B2GP-PLYP-D3(BJ)//ωB97X-D3(BJ) predicts that gaseous C6HF5 (name: pentafluorobenzene) has a vertical ionisation energy (VIE) of 9.89 eV, an adiabatic ionization energy of 9.52 eV and an adiabatic electron affinity of 0.17 eV.

PBE0-D3(BJ)//ωB97X-D3(BJ) gives gaseous Ti(OH) (name: hydroxotitanium) (remark: not checked against measurements; a ground state's spin is unsure) a vertical ionisation energy (VIE) of 6.60 eV, an E(neutral) − E(anion) with both at the neutral equilibrium geometry of 0.60 eV and an adiabatic electron affinity of 0.64 eV.

CCSD(T)//ωB97X-D3(BJ) predicts that gaseous V(NH2) (name: amidovanadium) (remark: not checked against measurements) has a vertical ionisation energy (VIE) of 6.57 eV, an adiabatic ionization energy of 6.56 eV, an E(neutral) − E(anion) with both at the neutral equilibrium geometry of 0.71 eV, an adiabatic electron affinity of 0.74 eV and a vertical electron detachment energy of the anion of 0.75 eV.

PBE0-D3(BJ)//ωB97X-D3(BJ) predicts that gaseous RuO2 (name: ruthenium dioxide) has a vertical ionisation energy (VIE) of 10.18 eV.

CCSD(T)//ωB97X-D3(BJ) gives gaseous InCl2(AsH3) (name: (arsine)dichloroindium) (remark: not checked against measurements) a vertical ionisation energy (VIE) of 8.13 eV, an adiabatic ionization energy of 7.01 eV, an E(neutral) − E(anion) with both at the neutral equilibrium geometry of 2.25 eV, an adiabatic electron affinity of 3.18 eV and a vertical electron detachment energy of the anion of 3.84 eV.

B2GP-PLYP-D3(BJ)//ωB97X-D3(BJ) predicts that gaseous SiMe3(Me-amd) (name: (N,N'-dimethylacetamidinato)trimethylsilane) (remark: not checked against measurements) has a vertical ionisation energy (VIE) of 7.87 eV and an adiabatic ionization energy of 7.50 eV.

PBE0-D3(BJ)//ωB97X-D3(BJ) gives gaseous H2S (name: hydrogen sulfide) a vertical ionisation energy (VIE) of 10.34 eV.

CCSD(T)//ωB97X-D3(BJ) gives gaseous PtCl (name: platinum monochloride) (remark: not checked against measurements) a vertical ionisation energy (VIE) of 9.65 eV.

PBE0-D3(BJ)//ωB97X-D3(BJ) gives gaseous MoCl2(NCMe)2 (name: bis(acetonitrile)dichloromolybdenum) (remark: not checked against measurements) a vertical ionisation energy (VIE) of 6.64 eV and an adiabatic ionization energy of 6.14 eV.

B2GP-PLYP-D3(BJ)//ωB97X-D3(BJ) gives gaseous HfCpCl (name: chloro(cyclopentadienyl)hafnium) (remark: not checked against measurements; a ground state's spin is unsure) a vertical ionisation energy (VIE) of 6.64 eV, an adiabatic ionization energy of 6.46 eV, an E(neutral) − E(anion) with both at the neutral equilibrium geometry of 0.69 eV and an adiabatic electron affinity of 0.72 eV.

r2SCAN-D4//ωB97X-D3(BJ) gives gaseous FeI(CO)4 (name: tetracarbonyliodoiron) (remark: not checked against measurements) a vertical ionisation energy (VIE) of 8.20 eV and an adiabatic ionization energy of 8.21 eV.

B2GP-PLYP-D3(BJ)//ωB97X-D3(BJ) gives gaseous AlMe3(PMe3) (name: trimethyl(trimethylphosphine)aluminium) (remark: not checked against measurements) a vertical ionisation energy (VIE) of 8.74 eV and an adiabatic ionization energy of 7.64 eV.